compound	symmetry	system	functional	remark	result
U2N3	P-3m1, no. 164	(0001) slab, 11.3 Å thick film	PBEsol+SOC	-	net moment 0.5 μB/atom
CaHSBr	P6_3mc, no. 186	(11-20) slab, 10.8 Å thick film	HSE06 hybrid DFT	-	distance between the film's outermost nuclei 9.020 Å; shortest distance between two atoms 1.342 Å
NiTa2O6	P42/mnm	Sc substituting for Ta, 1 in 8	HSE06 hybrid DFT	doubtful	calculated widest gap near the Fermi level 1.506 eV
Cd4Se3Te	Pc, no. 7	substitutional Bi on the Te site (Bi_Te), on 1 of 4 sublattice sites	MS1	doubtful: the moment doesn't fit the electron count, so bands are partly filled on this k-mesh	net spin moment of the cell 0.804 μB; largest spin moment on one atom 0.201 μB
MoCr4Pt	F-43m	W substituting for Cr, 1 in 16	LAK	doubtful: it includes the strain energy of another functional's geometry	substitution energy -0.1 eV
TiAuAl	-	(11-20) slab, t ≈ 11 Å, outermost Al atoms replaced with Sn	v2-sregTM	-	work function 4.5 eV
Bi5Se8	F-43m	-	DFT-LDA	-	density of states within about 0.4 eV of the Fermi level 0.415 states/eV per atom; shear modulus (Hill average) 4.28 GPa; Young's modulus (Hill average) 12.29 GPa; elastic constant C11 37.46 GPa; elastic constant C12 29.23 GPa; elastic constant C44 4.40 GPa
Sr2AuGe3	Fmmm, no. 69	substitutional Ga on the Ge site (Ga_Ge) (site 2 of 2), on 1 of 12 sublattice sites	r2SCAN meta-GGA	-	substitution energy 0.0 eV
D019 Ti3In	-	substitutional Na on the Ti site (Na_Ti), Na doping level: 5.56%	DFT (PBEsol)	-	density of states within about 0.4 eV of the Fermi level 1.270 states/eV per atom
BaAgSbSe3	P21/m	-	MS1	-	energy of formation -0.8 eV/atom
HfH2Se2	C2/m, no. 12	(010) slab, 11.4 Å thick film	DFT (PBEsol)	-	calculated smallest direct gap 0.965 eV
TiTa4NbGe3	R3, no. 146	-	DFT (PBEsol)	-	volume 18 Å³/atom